Simulation summary

r2SCAN gives Sn at the Mo/TaN coincidence phase boundary, (110) plane of Mo against the Ta-terminated (0001) plane of WC-type TaN (most stable site, one solute atom per 1.05 nm², matched at 15:14 surface cells, rotated by 0.4°, TaN strained by 1.4% and -0.7%) (remark: an idealized interface, with no sites tried inside the TaN) a shortest Sn–Mo interatomic distance involving the solute of 2.77 angstrom, a shortest Sn–Ta interatomic distance involving the solute of 2.79 angstrom, a Sn solute charge from Bader analysis of -0.34 e and a volume of the Voronoi polyhedron around the Sn solute of 17.1 Å3.
LC-ωPBE-D3(BJ)/SMD//B3LYP-D4 gives the aqueous Ga–P oxidation reaction between H2O2 and the Ga(OH)2(H2O)–PH2 molecular cluster model of GaP (no further explicit waters, etchant at 1 mol/L, multistep oxidation) (remark: this method missed its lab check; includes the metal's uptake of water; the metal may hold too few waters) a Gibbs free energy of the product complex relative to the separated reactants at 25 °C of -358.8 kJ/mol.
ωB97M(2) with measured sublimation enthalpies gives the reaction Pt(acac)2(g) + 23 H2O2(g) → Pt(s) + 10 CO2(g) + 30 H2O(g) (acac: acetylacetonate) (remark: the same calculation in ωB97M-V missed its lab check) a reaction enthalpy at 298 K of -77.28 eV.
transition-state theory with Eckart tunneling on ωB97M-V//ωB97X-D3(BJ) predicts that the gas-phase abstraction Co(Me-amd)2 + CH3 → Co(CH3NC(CH2)NCH3)(Me-amd) + CH4 (Me-amd: N,N'-dimethylacetamidinate) (remark: not checked against measurements) has a log10 k at 100 °C (high-pressure limit, k in cm³ molecule⁻¹ s⁻¹) of -18.4, a log10 k at 200 °C (high-pressure limit, k in cm³ molecule⁻¹ s⁻¹) of -17.4, a log10 k at 300 °C (high-pressure limit, k in cm³ molecule⁻¹ s⁻¹) of -16.6 and a log10 k at 400 °C (high-pressure limit, k in cm³ molecule⁻¹ s⁻¹) of -16.0.
r2SCAN gives beryllium-doped InSb (F-43m) with a dopant concentration of 4.5×10²⁰ atoms/cm³ (3.12% of the indium replaced) (periodic array of neutral dopants, at the undoped r2SCAN+rVV10 lattice, no spin-orbit coupling) (remark: not checked against measurements) a rigid-band Fermi energy measured downward from the valence band edge of the dopant-free host at matched hole density of 0.200 eV and a rigid-band density of states at the Fermi level of the undoped host at the same hole concentration of 3.6e+21 per eV per cm³.
r2SCAN gives a Zn atom (neighbours O at 1.97, 1.98 and 2.00 Å; H at 1.68 Å; nearest metal Ga at 3.12 Å; 1.68 Å from the defect) at an O vacancy holding one H (charge +1; as H on metal; the missing O was bonded to 1 Ga and 3 Zn; nearest metals Zn at 1.7 Å, Zn at 2.1 Å, Zn at 2.2 Å, Ga at 3.0 Å and Zn at 3.4 Å) in amorphous Ga-Zn-O with Ga:Zn = 1:5 (remark: such values missed their lab check; a learned potential made the glass) a C_Q (e²qQ/h) of ⁶⁷Zn of -3.9 MHz and an electric-field-gradient (EFG) asymmetry η of 0.56.
optB88-vdW//rev-vdW-DF2 predicts that the reaction TiCpCl3* → TiCl3* + (Cp)* on Si/Ti-terminated C54-TiSi2(131) (axes a < b < c) (remark: this method puts whole depositions too far uphill) has a reaction energy with each species adsorbed separately of -1.57 eV.
r2SCAN+rVV10 predicts that the reaction Zr(CH3COO)3* + F* + CH3COOH(g) → Zr(CH3COO)4* + HF(g) at a top Zr atom (originally bonded to 6 F; already out on the surface, 6.4 Å from its lattice site) on fluorinated (-111) surface of monoclinic ZrO2 with 18.0 F atoms per nm² (in a rebuilt form of the surface, 1.33 nm² cell) (remark: not checked against measurements; includes a rearrangement of the surface; the surface has many rebuilt forms, and lower ones may exist; the surface is metastable, as it has a lower form) has a ligand-uptake reaction energy of 0.10 eV.
PBEsol predicts that wurtzite ZnS with 8.33% Ca on the cation sublattice (stress-free, one quasi-random Zn44Ca4S48 cell, uniform polarization reversal through the layered hexagonal structure) (remark: not checked against measurements) has an energy barrier for polarization reversal of 280.6 meV per formula unit, an end-point energy difference of the switching path (final minus initial) at fixed dopant arrangement of -0.2 meV per formula unit and a P_s along c (ΔP/2) of 61.1 μC/cm².
HSE06 on r2SCAN geometries predicts that interstitial Ta in a-SiN:H with 20 at.% H (mean over cells' lowest sites) (remark: not checked against measurements; the glass is a bond-switching model; the guest binds to a flaw of the glass in some cells) has a (4+/2+) charge transition level above the VBM of 1.20 eV.
r2SCAN+rVV10 predicts that the reaction 1/2 F2(g) → F(surface) on rhodium (111) surface, bare before adsorption, with 5.4 × 10¹⁴ F atoms/cm² adsorbed (0.75 nm² cell) (remark: this method missed its lab check; r2SCAN+rVV10's magnetism here may be an artefact) has a mean ΔE_rxn from zero up to this coverage of -2.81 eV and a mean ΔE_rxn from 4.0 nm⁻² up to this coverage of -2.60 eV.
RPBE//rev-vdW-DF2 gives the reaction hfac* → CF3C(O)CC(CF3)O* + H* on Al/Cu-terminated θ-CuAl2(101) (hfac: hexafluoroacetylacetonate) (remark: the surface itself rearranges) a forward barrier E_a,fwd, referenced to the adsorbed reactant of 1.61 eV.